a-Si$_{3}$N$_{4}$ with an areal density of 4.3 per nm² for NH$_{2}$ and 4.3 per nm² for NH, reaction N-H* + Ru(EtCp)2 → N-Ru(EtCp)* + EtCpH (Ru(EtCp)2 = bis(ethylcyclopentadienyl)ruthenium) at a full inhibitor layer of CF3COOH (bound by CF3COOH + NH2* → C2O2F3* + NH3; 3.4 per nm²), less one molecule per cell,, cell footprint 1.16 nm², gas pressure set to 10 Pa by transition-state theory on rev-vdW-DF2//r2SCAN+rVV10 (remark: not checked against measurements; its edge-sharing tetrahedra may be unusually reactive; one patch of a glass that a learned potential made; the slab has a lower form; with estimated vibrations) => log10 of the site-normalized net reaction rate in s⁻¹ at 150 °C, with competing channels neglected -27.2, log10 of the site-normalized net reaction rate in s⁻¹ at 250 °C, with competing channels neglected -22.3, log10 of the site-normalized net reaction rate in s⁻¹ at 350 °C, with competing channels neglected -18.9
amorphous InGaZnO4 of low density (5.24 g/cm³), O atom (neighbours Ga at 1.89 Å (which has 4 O), Ga at 1.94 Å (4 O), Zn at 2.03 Å (4 O), Zn at 2.10 Å (5 O)), defect-free, quenched sample 2, 1 eV broadening, energy scale calibrated to ZnO's measured peak by r2SCAN with a full core hole (remark: such values missed their lab check; a learned potential made the glass) => photon energy at which the O K-edge absorption cross section first reaches 0.25 Mb 533.25 eV, centre of gravity of the oxygen K-edge X-ray absorption spectrum over 528–548 eV 538.69 eV, O K-edge XAS peak position (1st of 2 peaks) 535.9 eV, energy of the 2nd of 2 maxima in the oxygen K-edge X-ray absorption spectrum 545.3 eV